DFT results

InZr2Mg in I4/mmm, neutral interstitial N (N_i), periodic cell with 32 atoms | r2SCAN+SOC | electronic DOS in a window of about ±0.4 eV centered on the Fermi energy 0.758 states/eV per atom
CaPt3Si in I4mm, neutral O interstitial, 25-atom cell, from the pure elements | AM05 (remark: doubtful: it includes the strain energy of another functional's geometry) | formation energy E_f -1.1 eV
MoRu3Al2 in P4/mmm | PET-OMAD-S (machine-learned potential) | isotropic shear modulus μ (Hill approximation) 108.9 GPa | E_VRH 282.3 GPa | elastic stiffness c11 326.8 GPa | elastic stiffness c12 171.2 GPa | elastic stiffness c13 184.1 GPa | elastic stiffness c33 342.1 GPa
PtSTe in P21/m | DFT-PBEsol | electronic DOS in a window of about ±0.2 eV centered on the Fermi energy 0.324 states/eV per atom